Simulation summary

| compound | space group | method | result |
|---|---|---|---|
| CsBiCdCl6 | P312 | r2SCAN+rVV10 shifted to the HSE06 gap | refractive index perpendicular to the c axis at 589 nm 1.83; RI at 589 nm (along c) 1.81 |
| Ca3GdSb3 | Cc | r2SCAN+rVV10 shifted to the HSE06 gap | refractive index at 589 nm for light polarized nearly perpendicular to the ab plane 3.91; refractive index at 589 nm in a direction 9° from the a axis 4.07; refractive index n along [010] at λ = 589 nm 4.25 |
| Ba5H(BO3)3 | C2221 | r2SCAN shifted to the HSE06 gap | n (E ∥ a, λ = 589 nm) 1.78; refractive index n along [010] at λ = 589 nm 1.78; RI at 589 nm (along c) 1.77 |
| LiHCl2 | Cm | r2SCAN+rVV10 shifted to the HSE06 gap | refractive index n along [010] at λ = 589 nm 1.56; refractive index nearly perpendicular to (100) at a wavelength of 589 nm 1.57; principal refractive index at 589 nm (axis inclined 4° to c) 1.73 |
| Rb5PSe4F2 | Amm2 | r2SCAN+rVV10 shifted to the HSE06 gap | n (E ∥ a, λ = 589 nm) 1.89; refractive index n along [010] at λ = 589 nm 1.86; RI at 589 nm (along c) 1.88 |
| Ag3Br2Cl3 | Cm | r2SCAN+rVV10 shifted to the HSE06 gap | refractive index at 589 nm in a direction 31° from the a axis 0.54; principal refractive index at 589 nm (axis inclined 32° to c) 0.76; refractive index n along [010] at λ = 589 nm 1.91 |
| KMnNpTe3 | P21/m | r2SCAN+rVV10 shifted to the HSE06 gap | refractive index at 589 nm in a direction 34° from the a axis 2.50; refractive index n along [010] at λ = 589 nm 3.30; principal refractive index at 589 nm (axis inclined 49° to c) 3.69 |
| RbLiY2O4 | Cmcm | r2SCAN shifted to the HSE06 gap | n (E ∥ a, λ = 589 nm) 1.88; refractive index n along [010] at λ = 589 nm 1.85; RI at 589 nm (along c) 1.86 |
| CaLaPTe | R3m | r2SCAN+rVV10 shifted to the HSE06 gap | refractive index perpendicular to the c axis at 589 nm 3.79; RI at 589 nm (along c) 3.51 |
| C16H17NO6 | P-1 | r2SCAN+rVV10 shifted to the HSE06 gap | refractive index at 589 nm in a direction 20° from the a axis 1.60; refractive index n at 29° from [010] (λ = 589 nm) 1.79; principal refractive index at 589 nm (axis inclined 49° to c) 1.82 |
| Cu2MnZrS4 | I-42m | r2SCAN shifted to the HSE06 gap | refractive index perpendicular to the c axis at 589 nm 3.05; RI at 589 nm (along c) 3.16 |
| tetragonal LiBO2 | - | r2SCAN shifted to the HSE06 gap | refractive index perpendicular to the c axis at 589 nm 1.66; RI at 589 nm (along c) 1.67 |